DFT results

LDA run on AlB2-type ZrB2, zinc atom occupying a zirconium lattice site, 1-in-8 replacement finished: N(E) within ~0.4 eV of E_F = 0.132 states/eV per atom
HSE06 run on Sc3GeS2 (P-3m1, no. 164) finished: N(E) within ~0.4 eV of E_F = 0.297 states/eV per atom, Hill shear modulus = 59.83 GPa, E_Hill = 146.9 GPa, C11 = 162.8 GPa, C12 = 48.13 GPa, C13 = 58.27 GPa
HSE06 run on TlCl (thallium chloride) (Fm-3m, no. 225), (001) slab, 9.5-Å-thick slab finished: γ_surf = 0.08 J m⁻²
r2SCAN+rVV10 run on SrCo2O3 (strontium cobalt oxide) (Cmmm, no. 65) finished: V/N = 12.8 Å³/atom